DFT results

| Formula | Symmetry | Functional | Result |
|---|---|---|---|
| Sr2CeNpAs4 | P2/m | r2SCAN+rVV10 | electron effective mass 39.00 m₀ |
| Zr6SbN | R-3 | r2SCAN | average interband ε₂ between 800 and 2500 nm 37 |